Formula; System; Method; Remark; Result
thermal ALD of Ru on Ru(0001) from Ru(C6H6)(chd), then CH3CH(CH3)OH; doses: 10 Pa for 2 s then 100 Pa for 10 s, with 5 s purges, chd: 1,3-cyclohexadiene; a mean-field microkinetic model on optB88-vdW//rev-vdW-DF2 (worse than guessing on published processes); "this model missed its lab check; the model has no sink for the precursor's carbon, so any that stays limits growth; no growth of Ru, with solid C favoured; that may be false, as this functional puts deposition too far uphill"; "net Ru GPC at 100 °C 0.00 atoms/nm²; net Ru GPC at 200 °C 0.00 atoms/nm²; net Ru GPC at 300 °C 0.00 atoms/nm²; net Ru GPC at 400 °C 0.00 atoms/nm²"
thermal ALD of RuSi on Ru/Si-terminated CsCl-type RuSi(110) from Ru(Me-amd)2(CO)2, then SiH3CH3; doses: 10 Pa for 2 s then 100 Pa for 10 s, with 5 s purges, Me-amd: N,N'-dimethylacetamidinate; a mean-field microkinetic model on r2SCAN+rVV10//rev-vdW-DF2 (worse than guessing on published processes); "this model missed its lab check; growth from the precursor alone may be false; the model has no sink for the precursor's carbon, so any that stays limits growth; no growth of RuSi, with solid C favoured; that may be false, as this functional puts deposition too far uphill; not yet steady"; "net Ru GPC at 100 °C 0.0066 atoms/nm²; net Si GPC at 100 °C 0.00 atoms/nm²"